Computed values

Zn2Cd2STe3 (C2, no. 5)
functional: r²SCAN
electron effective mass m*: 0.11 m0